Computed values

Crystal & Symmetry & Method & avg. distance from In to its 12 NNs [Å] & avg. distance from Cr to its 12 NNs [Å] \\
\hline
Y6CrIn2N3 & C2/m & PBEsol & 3.351 & 3.353 \\